## HfZrSi2O8 (space group I-4)
MACE-MPA-0+D3(BJ) (machine-learned potential) results
volume: 9.9 Å³/atom